Simulation summary

When the reaction Ni(CH2CHCH2)Cp(g) + 6 SiH2I2(g) → NiSi2(s) + CpH(g) + 4 SiHI3(g) + CH3CHCH2(g) + 3 H2(g) is calculated with CCSD(T) with measured sublimation enthalpies and rev-vdW-DF2's formation energy of the solid, the ΔH(298 K) of reaction is -2.11 eV. We ran r2SCAN on an In atom (neighbours O at 2.10, 2.11, 2.12, 2.18 and 2.37 Å; nearest metal Zn at 3.05 Å; 5.3 Å from the defect) at an O vacancy (charge +1; the missing O was bonded to 3 In and 1 Zn; nearest metals In at 1.6 Å, In at 2.0 Å, In at 2.8 Å, Zn at 2.8 Å and Zn at 3.3 Å) in amorphous InGaZnO₄ with a low mass density of 5.24 g cm⁻³ (remark: a learned potential made the glass; this form is never the stable one in HSE06) and found that its s-orbital spin population in the atom's PAW sphere is 0.002 electrons, its p-orbital spin population in the atom's PAW sphere is 0.003 electrons and its n_d↑ − n_d↓ in the atom's PAW sphere is 0.001 electrons. When the ligand transfer F* + Ga(NMe2)3 → NMe2* + GaF(NMe2)2, which hands NMe2 to a top Hf atom (originally bonded to 6 F) on (100) HfF₄ (1.52 nm^2 surface supercell) is calculated with RPBE//r²SCAN+rVV10 (remark: not checked against measurements), the reactant adsorption energy before reaction (negative means binding) is 0.02 eV, the reaction energy from the separated reactants to the separated products is 0.27 eV, the E(adsorbed products) − E(separated reactants) is 0.39 eV and the energy to desorb the gaseous product is -0.13 eV. When interstitial Al in Al3Zr in I4/mmm (D023 structure) is calculated with PBEsol (remark: not checked against measurements), the effective E_f of the defect in stoichiometric material at 300 °C is 2.36 eV. We ran LAK on r²SCAN geometries on B-substituted 4H-SiC (P63mc, 2.78% of C atoms replaced, dopant density 1.3×10²¹ cm⁻³) (uncharged dopants in a regular array, each on a quasi-cubic site next to 4 silicon atoms, r2SCAN lattice as before doping, 3m symmetry at the dopant, SOC ignored) (remark: not checked against measurements; another form is close in energy, and other methods may prefer it; its carriers are neither clearly free nor bound; the valence band edge is ill-defined) and found that its shift due to doping of the lowest-energy minority-spin level arising from the splitting of the valence band maximum (VBM) is -0.233 eV, its spectral weight of the lowest VBM-derived level (minority spin) is 46 %, its doping-induced energy shift of the second-lowest VBM sublevel, minority spin is 0.469 eV and its spectral weight of the second-lowest VBM-derived level (minority spin) is 51 %. We ran HSE06 on wurtzite Al₀.₆₇Sc₀.₃₃N with substitutional Zn (2.08% of cations) and substitutional O (2.08% of anions) (relaxed lattice parameters and positions (zero stress), one Al₃₁Sc₁₆ZnN₄₇O SQS, no configurational averaging) and found that its low-frequency dielectric constant for E ⊥ c, clamped cell is 9.23 and its static dielectric constant along c at fixed strain is 13.75. We ran r2SCAN on the 14 O atoms (those within 4 Å of the defect) at an O vacancy holding one H (charge -1; as H on metal; the missing O was bonded to 1 In and 2 Ga; nearest metals Ga at 1.7 Å, In at 1.8 Å, Ga at 2.3 Å, Ga at 3.2 Å and Ga at 3.3 Å) in In-Ga-Zn oxide (amorphous, 1:4:1 metal atomic ratio) (remark: not checked against measurements; a learned potential made the glass; metals trap two of the electrons, and in HSE06 such forms are almost never as stable as charge +1; without the cell's charged background, about 0.2 eV higher per unit of positive charge) and found that its average initial-state O 1s core-level binding energy shift relative to the same atoms in the defect-free structure is -0.05 eV. We ran DLPNO-CCSD(T)/CBS//B3LYP-D4 plus ωB97M-V/SMD solvation on neutral Si–N hydrolysis of Si(NH₂)₂(OH)-N(SiH₃)₂ (Si3N4 cluster model) in water (associative reaction in pure water with 3 more waters included explicitly) (remark: this method missed its lab check; the change with temperature is unreliable; probably overstates the barrier, as another protonated group would leave first; ωB97M-V's Si-N barriers are far below those from measured etch rates) and found that its log10 of the per-bond transition state theory rate in s⁻¹ at 80 °C in pure H2O is 0.5 and its log10 of the per-bond transition state theory rate in s⁻¹ at 160 °C in pure H2O is 1.4. When the reaction SiI* + H* → HI* + Si* on Mo(110) is calculated with RPBE//rev-vdW-DF2 (remark: not checked against measurements), the energy change of the surface reaction, each species adsorbed on its own is 1.46 eV. We ran r2SCAN on polar orthorhombic (Pca21) ZrO2 with La on 6.25% of the cation sites and Ta on 6.25% of the cation sites ((001) film at -2% biaxial strain, one quasi-random Zr28La2Ta2O64 cell) (remark: not checked against measurements) and found that its a is 5.202 Å, its b is 5.005 Å and its unit-cell parameter c is 5.201 Å. We ran r²SCAN+rVV10 on a free-standing (110) slab of polar orthorhombic (Pca21) ZrO₂ with 8 cation layers (c is the polar axis, 3 O exchanged for 2 N, 1× per 37 Å² on each surface) (remark: not checked against measurements) and found that its polar displacement in the middle of the film as a fraction of the bulk value, along the bulk displacement direction is 87 %, its mid-film cation–anion polar displacement (in-plane magnitude) is 0.250 Å and its out-of-plane polar displacement of cations relative to anions at the film centre (magnitude) is 0.000 Å. We ran ωB97X-D3(BJ) on gaseous Nb(SH)⁻ (quartet, anion of: (sulfanyl)niobium) (remark: a ground state's spin is unsure) and found that its Hirshfeld charge of the niobium atom is -0.59 e, its total Hirshfeld charge of the mercapto group is -0.40 e, its Hirshfeld spin population on the Nb atom is 2.91 and its Hirshfeld spin population on the sulfanyl ligand is 0.09. When the gas-phase abstraction SiH3CH3 + OH → SiH2CH3 + H2O is calculated with PBE0-D3(BJ)//ωB97X-D3(BJ), the heat of reaction ΔH at 298 K is -109.1 kJ/mol. When the aqueous reaction H2SO4 + Si(OH)3(NHSiH3) → SiH3(NH2) + Si(OH)3(OS(O)2(OH)) (undissociated molecules at 1 mol/L in pure water, no explicit solvent) is calculated with ωB97M-V/C-PCM//B3LYP-D4 (remark: checked against only a few measurements), the ΔG at 25 °C is -27.2 kJ/mol. When anatase-phase TiO₂ in which silicon replaces 1 of the titanium atoms in 8 formula units ((101) film at +2% biaxial strain, space group Cm, the ideal anatase cell's axes) is calculated with LDA (remark: not checked against measurements), the lattice constant a is 3.659 Å, the lattice constant b is 3.775 Å, the c-axis length is 9.535 Å, the volume per f.u. is 32.91 Å^3 and the largest cell-angle deviation Δθ_max from 90° is 1.6 °. We ran r²SCAN with semicore states on a Ga atom (bonded to 5 O at 1.84 to 2.07 Å) in Ga₂O₃ (amorphous) (defect-free quenched configuration #3) (remark: such values missed their lab check; a learned potential made the glass) and found that its nuclear quadrupole coupling constant C_Q of ⁷¹Ga is -21.8 MHz.